Calculated properties

We ran r2SCAN+rVV10//rev-vdW-DF2 on AlH₃F* + RuF₄* → RuHF₄* + AlH₂F* on Ru(0001) (remark: the same calculation in rev-vdW-DF2 missed its lab check; only an estimate, as no saddle converged) and found that its energy barrier measured from the isolated adsorbed reactants is 1.81 eV.
We ran B2GP-PLYP-D3(BJ)//ωB97X-D3(BJ) on ion-pair production in the gas phase (e + AgCl(NH₃) → Ag(NH₃)⁺ + Cl⁻ + e) (remark: not checked against measurements) and found that its thermochemical reaction threshold ΔE(0 K) is 6.50 eV.
When a Ru_{Ga} center in α-GaN is calculated with DD-RSH-CAM (remark: a lower state may be missing; a charge may not be stable), the luminescence band width at 300 K for capture of a hole by the defect with charge 0 is 0.55 eV.
When Al-site vanadium in 2H-AlN (+2 charge state, 1 × 10²⁰ defects per cm³, excluding phonon scattering by free carriers) is calculated with r2SCAN + T-matrix and Boltzmann transport (remark: this method missed its lab check on dopants that give free carriers; the defect's scattering is probably a little low), the κ_lat perpendicular to c at 300 K is 221 W/m·K and the phonon thermal conductivity parallel to the c-axis at T = 300 K is 199 W/m·K.